First-principles data

DD-PBE0 on HSE06 geometries gives Sc on C's site in C (Fd-3m) (charge 0, spin 1/2, about Cs symmetry, nucleus: C with 4 C at 1.51 to 1.55 Å, 2.2 Å from the atom with the most spin, mean of 2 alike) a ¹³C isotropic hyperfine parameter a_iso of 11.6 MHz, a dipolar ¹³C hyperfine coupling constant T (A∥ = a_iso + 2T) of 2.20 MHz and a Voronoi atomic spin population ρ of 0.015 electrons.
PBEsol on HSE06 geometries predicts that Al on Si's site next to Be on Si's site in 4H-SiC (P63mc) (4H polytype, charge -1, spin 1, on the hexagonal site of Si and the hexagonal site of Si, about C1 symmetry, nucleus: C with 3 Si at 1.86 to 1.87 Å, with the most spin) (remark: the ground state is unsure) has a ¹³C isotropic hyperfine parameter a_iso of 17.8 MHz, a dipolar ¹³C hyperfine coupling constant T (A∥ = a_iso + 2T) of 15.6 MHz and a Voronoi atomic spin population ρ of 0.351 electrons.